DFT results

Compound; Symmetry; Case; Method; Volume [Å³/atom]
KBa2BiI2; R-3m, No. 166; -; r²SCAN+rVV10; 46
Ca5Y4Os3O18; Pc, No. 7; -; r2SCAN; 13
SiSe; Pnma; no spin; r2SCAN; 23
ordered ZnBeSe0.5S1.5; P21, No. 4; -; r²SCAN+rVV10; 17
Hg12Zn6MoO17; Cm, No. 8; -; r2SCAN; 17
MoCrAl3Si; P4mm, No. 99; -; r2SCAN; 15
ThSiC2; P21/c, No. 14; -; r2SCAN; 17
Sc3Hf2Pt2Cu3Sn5; C2, No. 5; -; r2SCAN; 20
Nb5Tl2Te2; P4/mmm, No. 123; -; r²SCAN+rVV10; 23
La4Zn3O9; Pnma, No. 62; -; r²SCAN+U; 14
W2O3(PO4)2; P42/m, No. 84; -; r²SCAN+rVV10; 14
V2In2N; R-3m, No. 166; -; r2SCAN; 16